First-principles data

[HSE06] a Ge vacancy near the interface of HfO2 on Ge(001), 7.5 Å into the Ge from interface 1, the upper (001) face of Ge against HfO2, at a site bonded to 4 Ge (remark: one site in one model; one charge is only metastable; includes a wider rearrangement of the stack; a nearby site is lower; a lower state of another sort isn't counted; this method missed its lab check): (+1/0) charge transition level above the Ge VBM = -0.35 eV, E_C − E_t (+1/0, Ge) = 1.02 eV, ε(+1/0) − E_VBM, a-HfO2 = 1.44 eV, trap level (+1/0) below E_C of a-HfO2 = 4.12 eV
[HSE06] Ge vacancy near the Al2O3/Ge(001) interface, 7.6 Å into the Ge from interface 1, the upper (001) face of Ge against Al2O3, at a site bonded to 4 Ge (remark: one site in one model; not converged with the cell's size; this method missed its lab check): (-1/-2) charge transition level above the Ge VBM = 0.11 eV, E_C − E_t (-1/-2, Ge) = 0.55 eV, ε(-1/-2) − E_VBM, a-Al2O3 = 2.39 eV, trap level (-1/-2) below E_C of a-Al2O3 = 3.05 eV